DFT results

transition-state theory on RPBE//r²SCAN+rVV10 predicts that the etch step (*NH)(*O)2SiF + H2O(g) → (*NH)(*O)SiF(OH) + *OH (H2O breaking the Si-O back bond; NH in place of one of the site's O neighbours) on α-cristobalite SiO₂(101) surface with 4.9 single silanols/nm² (1.63 nm² surface cell) (remark: r2SCAN+rVV10 missed its lab check on barriers; a higher saddle may lie on the way) has a log10 of the reaction rate per free site in s⁻¹ from the gas phase at 1 Torr and 25 °C of -24.4, a log10 of the reaction rate per free site in s⁻¹ from the gas phase at 1 Torr and 250 °C of -13.2, a log10 of the reaction rate per free site in s⁻¹ from the gas phase at 1 Torr and 600 °C of -7.2, a log10 of the rate constant in s⁻¹ for reaction from the adsorbed state at 25 °C of -18.7, a log10 of the rate constant in s⁻¹ for reaction from the adsorbed state at 250 °C of -5.7 and a log10 of the rate constant in s⁻¹ for reaction from the adsorbed state at 600 °C of 1.2.